First-principles data

1. amorphous In-Ga-Zn-O (In:Ga:Zn = 4:2:3), O atom (bonded to 4 Zn; 2.54 Å from the defect) at interstitial H (charge -1; as H on metal; nearest metals In at 1.8 Å, Zn at 2.3 Å, In at 2.8 Å, Zn at 3.0 Å and Zn at 3.1 Å): HSE06 on r2SCAN geometries (remark: such values missed their lab check; a learned potential made the glass; usually not the lowest form at this charge) quadrupole coupling C_Q of ¹⁷O -2.75 MHz
2. amorphous In-Ga-Zn-O (In:Ga:Zn = 2:2:1), O atom (bonded to 3 In and 1 Ga; 2.56 Å from the defect) at interstitial H (charge -1; as a hydroxyl; nearest metals Ga at 2.4 Å, In at 2.6 Å, In at 2.6 Å, In at 2.6 Å and In at 2.9 Å): HSE06 on r2SCAN geometries (remark: such values missed their lab check; a learned potential made the glass; it may ionize in a larger cell; metals trap two of the electrons, and in HSE06 such forms are almost never as stable as charge +1) quadrupole coupling C_Q of ¹⁷O 3.44 MHz
3. amorphous In-Ga-Zn oxide (In:Ga:Zn = 3:2:1), O atom (bonded to 3 In and 1 Ga; 3.21 Å from the defect) at an O vacancy (charge +2; the missing O was bonded to 2 In and 1 Ga; nearest metals In at 2.0 Å, In at 2.4 Å, Ga at 2.6 Å, Ga at 3.0 Å and Ga at 3.4 Å): HSE06 on r2SCAN geometries (remark: such values missed their lab check; a learned potential made the glass) quadrupole coupling C_Q of ¹⁷O 3.08 MHz
4. amorphous In-Ga-Zn-O (In:Ga:Zn = 1:3:2), O atom (bonded to 1 In, 1 Ga and 2 Zn; to 1 In, 1 Ga and 1 Zn without the defect; 3.08 Å from the defect) at an O vacancy (charge 0; the missing O was bonded to 1 In and 2 Ga; nearest metals Ga at 1.5 Å, Ga at 1.6 Å, In at 2.7 Å, Zn at 3.3 Å and In at 3.5 Å): LAK on r2SCAN geometries (remark: such values missed their lab check; a learned potential made the glass) quadrupole coupling C_Q of ¹⁷O -2.82 MHz
5. am-InGaZnO4, O atom (bonded to 1 In and 2 Ga; 3.87 Å from the defect) at interstitial H (charge -1; as a hydroxyl; nearest metals Ga at 2.4 Å, Ga at 2.6 Å, Zn at 2.9 Å, In at 2.9 Å and Zn at 3.0 Å): LAK on r2SCAN geometries (remark: such values missed their lab check; a learned potential made the glass; it may ionize in a larger cell; metals trap two of the electrons, and in HSE06 such forms are almost never as stable as charge +1; includes a lasting rearrangement of the glass) quadrupole coupling C_Q of ¹⁷O 4.93 MHz
6. amorphous In-Ga-Zn-O (In:Ga:Zn = 2:1:3), O atom (bonded to 3 In and 1 Zn at 1.94 to 2.47 Å), sample 2, generated by quenching, no defect introduced: HSE06 on r2SCAN geometries (remark: such values missed their lab check; a learned potential made the glass) quadrupole coupling C_Q of ¹⁷O 3.08 MHz
7. amorphous oxide of In and Zn in the atomic ratio 1:3, O atom (bonded to 1 In and 3 Zn; 3.22 Å from the defect) at an O vacancy (charge 0; the missing O was bonded to 3 In and 1 Zn; nearest metals In at 2.0 Å, In at 2.0 Å, In at 2.7 Å, Zn at 2.7 Å and Zn at 2.9 Å): DFT-r2SCAN (remark: such values missed their lab check; a learned potential made the glass; it may ionize in a larger cell) quadrupole coupling C_Q of ¹⁷O 4.36 MHz, field-gradient asymmetry η 0.72
8. amorphous In-Ga-Zn-O (In:Ga:Zn = 2:1:2), O atom (bonded to 2 Ga and 1 Zn at 1.85 to 1.99 Å), sample 3, generated by quenching, no defect introduced: HSE06 on r2SCAN geometries (remark: such values missed their lab check; a learned potential made the glass) quadrupole coupling C_Q of ¹⁷O 3.91 MHz